Simulation summary

| compound | symmetry | theory | calculated band-gap energy [eV] |
|---|---|---|---|
| In4AlP3SbAs | Pm, No. 6 | DFT-r2SCAN | 0.3 |